First-principles data

In2TeSe (space group P-6m2), P-6m2 order with 0% unlike pairs / DFT-LDA (remark: doubtful: it includes the strain energy of another functional's geometry) / relative energy taking the P-6m2 atomic ordering with 33% unlike-species pairs as zero -0.083 meV/atom